[DFT-HSE06] Sn5Sr3 [No. 63]: ΔH_f = -0.58 eV per atom
[DFT-r2SCAN] Ca3MgMo4O16 [No. 5]: ΔH_f = -2.66 eV per atom